Computed values

crystal & case & functional & remark & total electron impact ionisation cross-section at 10 eV [Å²] & total electron impact ionisation cross-section at 12 eV [Å²] & total electron impact ionisation cross-section at 15 eV [Å²] & total electron impact ionisation cross-section at 20 eV [Å²] & total electron impact ionisation cross-section at 30 eV [Å²] & total electron impact ionisation cross-section at 50 eV [Å²] \\
\hline
gaseous SnMe(OH) & name: hydroxo(methyl)tin & binary-encounter-Bethe (BEB) theory on Hartree-Fock orbitals with an ωB97M-V threshold & not checked against measurements & 0.400 & 0.904 & 1.87 & 3.95 & 6.64 & 8.61 \\
gaseous ReO2(OMe) & name: methoxodioxorhenium & binary-encounter-Bethe (BEB) theory on Hartree-Fock orbitals with an ωB97M-V threshold & not checked against measurements; Hartree-Fock's electronic state may differ from DFT's & 0.0785 & 0.342 & 0.899 & 2.79 & 6.16 & 9.35 \\
gaseous HfCp2H2 & name: bis(cyclopentadienyl)dihydridohafnium & binary-encounter-Bethe (BEB) theory on Hartree-Fock orbitals with an ωB97M-V threshold & not checked against measurements; Hartree-Fock's electronic state may differ from DFT's & 0.471 & 2.38 & 5.20 & 10.7 & 18.7 & 25.1 \\
gaseous SiH3(dmp) & name: (3-dimethylaminopropyl)silane & binary-encounter-Bethe (BEB) theory on Hartree-Fock orbitals with an ωB97M-V threshold & not checked against measurements & 0.270 & 0.666 & 2.43 & 6.71 & 13.3 & 18.6 \\
gaseous BMe2I & name: iododimethylborane & binary-encounter-Bethe (BEB) theory on Hartree-Fock orbitals with an ωB97M-V threshold & not checked against measurements & 0.172 & 1.08 & 2.69 & 5.78 & 9.77 & 12.6 \\
gaseous InH3(PH3) & name: trihydrido(phosphine)indium & binary-encounter-Bethe (BEB) theory on Hartree-Fock orbitals with an ωB97M-V threshold & not checked against measurements & 0.0510 & 0.883 & 2.28 & 4.72 & 7.74 & 9.95 \\
gaseous Se(iPr)Cl & name: chloro(isopropyl)selenium & binary-encounter-Bethe (BEB) theory on Hartree-Fock orbitals with an ωB97M-V threshold & not checked against measurements & 0.350 & 0.927 & 2.41 & 5.86 & 10.7 & 14.5 \\
gaseous Cu(acac)(CO) & name: (acetylacetonato)(carbonyl)copper & binary-encounter-Bethe (BEB) theory on Hartree-Fock orbitals with an ωB97M-V threshold & not checked against measurements; Hartree-Fock's electronic state may differ from DFT's & 0.322 & 0.781 & 1.76 & 4.68 & 10.1 & 15.7 \\
gaseous SbH2Et & name: ethyldihydridoantimony & binary-encounter-Bethe (BEB) theory on Hartree-Fock orbitals with an ωB97M-V threshold & not checked against measurements & 0.267 & 0.865 & 2.31 & 4.95 & 8.47 & 10.8 \\
gaseous In(NH2) & name: amidoindium & binary-encounter-Bethe (BEB) theory on Hartree-Fock orbitals with an ωB97M-V threshold & not checked against measurements & 0.358 & 1.08 & 2.04 & 3.50 & 5.25 & 6.80 \\
gaseous SFCl & name: chlorofluorosulfur & binary-encounter-Bethe (BEB) theory on Hartree-Fock orbitals with an ωB97M-V threshold & not checked against measurements & 0.0229 & 0.322 & 0.867 & 2.26 & 4.47 & 6.44 \\
gaseous TeF & name: tellurium monofluoride & binary-encounter-Bethe (BEB) theory on Hartree-Fock orbitals with an ωB97M-V threshold & not checked against measurements & 0.177 & 0.741 & 1.55 & 2.69 & 4.28 & 5.39 \\
gaseous SiF3(NH3) & name: amminetrifluorosilicon & binary-encounter-Bethe (BEB) theory on Hartree-Fock orbitals with an ωB97M-V threshold & not checked against measurements & 0.207 & 0.412 & 0.672 & 1.51 & 4.03 & 6.65 \\
gaseous MoO2(NH2) & name: amidodioxomolybdenum & binary-encounter-Bethe (BEB) theory on Hartree-Fock orbitals with an ωB97M-V threshold & not checked against measurements; Hartree-Fock's electronic state may differ from DFT's & 0.0771 & 0.243 & 0.844 & 2.56 & 5.32 & 7.88 \\
gaseous TeI & name: tellurium monoiodide & binary-encounter-Bethe (BEB) theory on Hartree-Fock orbitals with an ωB97M-V threshold & not checked against measurements & 0.506 & 1.58 & 3.86 & 6.55 & 9.37 & 10.7 \\
gaseous BCl(OH) & name: chloro(hydroxo)boron & binary-encounter-Bethe (BEB) theory on Hartree-Fock orbitals with an ωB97M-V threshold & not checked against measurements & 0.144 & 0.341 & 0.897 & 2.25 & 4.33 & 6.11 \\
gaseous SbMe3 & name: trimethylantimony & binary-encounter-Bethe (BEB) theory on Hartree-Fock orbitals with an ωB97M-V threshold & not checked against measurements & 0.489 & 1.26 & 2.67 & 5.93 & 10.3 & 13.4 \\
gaseous Ti(tBu)Cl3 & name: (tert-butyl)trichlorotitanium & binary-encounter-Bethe (BEB) theory on Hartree-Fock orbitals with an ωB97M-V threshold & not checked against measurements; Hartree-Fock's electronic state may differ from DFT's & 0.0828 & 0.326 & 1.99 & 7.13 & 14.5 & 20.6 \\
gaseous AlCl & name: aluminium monochloride & binary-encounter-Bethe (BEB) theory on Hartree-Fock orbitals with an ωB97M-V threshold & not checked against measurements & 0.169 & 0.711 & 1.86 & 3.70 & 5.63 & 6.73 \\
gaseous SeCl3 & name: selenium trichloride & binary-encounter-Bethe (BEB) theory on Hartree-Fock orbitals with an ωB97M-V threshold & not checked against measurements & 0.0386 & 0.268 & 1.62 & 4.77 & 8.93 & 12.2 \\
gaseous ZnHPh & name: hydrido(phenyl)zinc & binary-encounter-Bethe (BEB) theory on Hartree-Fock orbitals with an ωB97M-V threshold & not checked against measurements & 0.367 & 1.28 & 3.05 & 6.27 & 10.9 & 14.8 \\
gaseous Ga(vinyl) & name: vinylgallium & binary-encounter-Bethe (BEB) theory on Hartree-Fock orbitals with an ωB97M-V threshold & not checked against measurements & 0.504 & 1.26 & 2.42 & 4.24 & 6.59 & 8.32 \\
gaseous SiF3(NEtMe) & name: (ethylmethylamino)trifluorosilane & binary-encounter-Bethe (BEB) theory on Hartree-Fock orbitals with an ωB97M-V threshold & not checked against measurements & 0.0745 & 0.334 & 0.850 & 2.94 & 7.55 & 12.2 \\
gaseous CoH(CO) & name: carbonylhydridocobalt & binary-encounter-Bethe (BEB) theory on Hartree-Fock orbitals with an ωB97M-V threshold & not checked against measurements; Hartree-Fock's electronic state may differ from DFT's & 0.159 & 0.637 & 1.35 & 2.47 & 4.30 & 5.89 \\